Computed values

Crystal; Space group; Case; Theory; Remark; Result
alpha-Al2O3; R-3c, #167; N_O–Mg_Al pair, charge +1, C1 symmetry, atom: the defect's N, with 1 O, 2 Al and 1 Mg as neighbours; DFT-r2SCAN; -; "Einstein frequency along the stiffest axis (all other atoms fixed) 737 cm^-1; second-highest vibrational wavenumber from the single-atom partial Hessian (all other atoms frozen) 623 cm^-1; single-atom vibrational frequency in the softest direction with all other atoms frozen 472 cm^-1"
zinc-blende SiGe; -; S_Si, an ordered alloy, charge +1, Td symmetry, atom: the defect's S, with 4 Ge as neighbours; DFT-r2SCAN; the cell may be too small; "Einstein frequency along the stiffest axis (all other atoms fixed) 198 cm^-1; second-highest vibrational wavenumber from the single-atom partial Hessian (all other atoms frozen) 197 cm^-1; single-atom vibrational frequency in the softest direction with all other atoms frozen 197 cm^-1; highest single-atom vibrational wavenumber in a 64-site cell with one k-point and all other atoms frozen 210 cm^-1"
2H-MoS2; P63/mmc, #194; Ta_Mo–N_S pair, 2H polytype, at the measured lattice, charge -1, Cs symmetry, atom: the defect's N, with 2 Mo and 1 Ta as neighbours; DFT-r2SCAN; -; "Einstein frequency along the stiffest axis (all other atoms fixed) 587 cm^-1; second-highest vibrational wavenumber from the single-atom partial Hessian (all other atoms frozen) 567 cm^-1; single-atom vibrational frequency in the softest direction with all other atoms frozen 517 cm^-1"
hexagonal La2O3; -; H_i–Ge_La pair, charge +2, C1 symmetry, atom: the defect's H, with 1 O and 3 La as neighbours; DFT-r2SCAN; -; "Einstein frequency along the stiffest axis (all other atoms fixed) 3442 cm^-1; second-highest vibrational wavenumber from the single-atom partial Hessian (all other atoms frozen) 827 cm^-1; single-atom vibrational frequency in the softest direction with all other atoms frozen 706 cm^-1"
β-Ga2O3; -; Si_Ga–Be_Ga pair, charge 0, at a 4-fold site of Ga, C1 symmetry, atom: the defect's Si, with 4 O as neighbours; DFT-r2SCAN; -; "Einstein frequency along the stiffest axis (all other atoms fixed) 657 cm^-1; second-highest vibrational wavenumber from the single-atom partial Hessian (all other atoms frozen) 630 cm^-1; single-atom vibrational frequency in the softest direction with all other atoms frozen 586 cm^-1"
h-BN; -; N_B–Mg_B pair, at the measured lattice, charge 0, C1 symmetry, atom: the defect's N, with 3 N as neighbours; RPBE; -; Einstein frequency along the stiffest axis (all other atoms fixed) 1076 cm^-1
bixbyite In2O3; Ia-3; C on O's site next to F on O's site, charge +1, C1 symmetry, atom: the defect's C, with 1 O and 3 In as neighbours; DFT-r2SCAN; -; "Einstein frequency along the stiffest axis (all other atoms fixed) 672 cm^-1; second-highest vibrational wavenumber from the single-atom partial Hessian (all other atoms frozen) 563 cm^-1; single-atom vibrational frequency in the softest direction with all other atoms frozen 483 cm^-1"